First-principles data

[WC] MnCoPtNi in Pmmm: D(E) averaged from about 0.2 eV below to about 0.2 eV above E_F = 1.280 states/eV per atom, ⟨v_F⟩ = 2.591 10⁵ m/s, degree of spin polarisation around E_F = -10.11 %, largest local spin magnetic moment μ_spin = 3.237 μB
[vdW-DF-C09] LuAl in Pm-3m: K_0 = 74 GPa
[HSE06+D3] SO2 (sulfur(IV) oxide) in P212121, under +4.5% shear between [001] and [010]: mean NN distance = 1.423 Å, shortest bond length from S to its first coordination sphere = 1.422 Å, maximum distance from S to its first-shell neighbors = 1.425 Å
[PET-MAD-S 1.6 (machine-learned potential)] Ba2AlVO6 in Fm-3m: G_H = 117.1 GPa, VRH Young's modulus = 287.7 GPa, elastic modulus C11 = 277.5 GPa, elastic modulus C12 = 126.3 GPa, elastic modulus C44 = 157.0 GPa, Poisson's ratio (Hill) = 0.229
[HISS] CaTlSeI in R3m: calculated minimum direct energy gap = 3.361 eV
[SG4] InSbO2 in R-3m: calculated band gap = 0.00 eV
[HSE] WPtAg in P4/nmm, +2.4% biaxial strain in the (001) plane, other dimensions held: lowest Γ-point phonon frequency excluding acoustic modes (imaginary reported as negative) = 11.62 cm^-1
[GGA-PBEsol] CaAu3SnGe in P-6m2: D(E) averaged from about 0.2 eV below to about 0.2 eV above E_F = 0.453 states/eV per atom, elastic modulus C11 = 76.38 GPa, elastic modulus C12 = 84.25 GPa, elastic modulus C13 = 76.24 GPa, elastic modulus C33 = 151.7 GPa, elastic modulus C44 = 2.78 GPa
[DD-RSH-CAM] SrPdF6 in Fm-3m, same cell size and shape as CaPdF6: calculated minimum direct energy gap = 9.255 eV
[HSE] Nb2Ni in Fmmm: cell volume per atom = 15.2 A^3/atom
[HSE] ZrTiAs in I4/mmm: calculated band gap = 0.00 eV
[MGGAC] LaPtGe3 in I4mm, ε_[001] = +3%, uniaxial: D(E) averaged from about 0.2 eV below to about 0.2 eV above E_F = 0.237 states/eV per atom
[r²SCAN] 2H-CuGaO2 in P63/mmc: calculated band gap = 1.29 eV [experiment: CuGaO2 (phase not stated): optical gap = 3.6 eV (direct absorption edge, at F and L points)]
[PET-OMAD-S+D3(BJ) (machine-learned potential)] CdAlSbTe in R3m: heat of formation = -0.15 eV/atom
[HSEsol] Li2RhSb in F-43m: cell volume per atom = 14.5 A^3/atom
[GGA-PBEsol] VMn3Ge2C2 in P3m1 (remark: without LO-TO splitting): highest-frequency Γ mode without LO–TO splitting = 680 cm^-1
[SevenNet-l3i5+D3(BJ) (machine-learned potential)] monoclinic arsenic(III) telluride, uniaxial ε_[001] = -4.5%, ε_⊥ = 0: lowest Γ-point phonon frequency excluding acoustic modes (imaginary reported as negative) = 35.12 cm^-1
[r²SCAN] Au2Al2S3Se in C2, same cell size and shape as Ag2Al2S3Se: calculated band gap = 2.22 eV
[r²SCAN] MgCdS2 in P3m1, uniaxial ε_[1-100] = -3%, ε_⊥ = 0: calculated minimum direct energy gap = 2.487 eV
[rMS-RPBEl] Ti3WC3N in R3m (remark: doubtful: it includes the strain energy of another functional's geometry): heat of formation = -0.86 eV/atom
[rVV10] Hf5S3Se5Te2 in P3m1, (0001) plane strained biaxially by +3% (remark: without LO-TO splitting): highest-frequency Γ mode without LO–TO splitting = 279 cm^-1
[r²SCAN] CuScGeS4 in I-4: ε(0) = 9.4
[GGA-PBEsol] quartz (silicon dioxide) in P3221, uniaxial ε_[0001] = +1.5%, ε_⊥ = 0: elastic strain energy = 0.826 meV/atom, σ_uniaxial (tensile > 0) = 1.368 GPa
[GGA-PBEsol] TlHfS2Cl in P21/m, +1.5% uniaxial strain along [010]: lowest Γ-point phonon frequency excluding acoustic modes (imaginary reported as negative) = 26.62 cm^-1